Formula	System	Functional	Remark	²⁹Si a_iso [MHz]	²⁹Si anisotropic HFCC A_aniso (A∥ = A_iso + 2A_aniso) [MHz]
diamond cubic silicon	platinum substitutional (PtSi), charge -1, spin 1/2, about C1 symmetry, nucleus: Si with 1 Pt at 2.32 Å and 3 Si at 2.34 to 2.40 Å, 2.32 Å from the atom with the most spin	hybrid DFT (HSE06)	not the lowest state that a search found; the ground state is unsure; rough, as it's sensitive to the k-mesh; the isotropic part lacks core polarization	-72.0	-12.4